| compound | symmetry | functional | volumetric mass density [g/cc] | E$_{hull}$ (compound itself excluded from the hull) [meV per atom] | experimental value |
|---|---|---|---|---|---|
| PrScO3 | Pnma | r2SCAN | 5.91 | -60 | density 5.965 g/cm³ (perovskite, from unit-cell volume) |